First-principles data

* Pb6Sn2Se7Te [Pm]: DFT-PBEsol unit cell dimension a 10.58 Å, length of lattice vector b 4.317 Å, unit-cell edge length c 10.59 Å, volumetric mass density 7.872 g/cm3, mean NN distance 3.015 Å, β (conventional cell) 109.4 degrees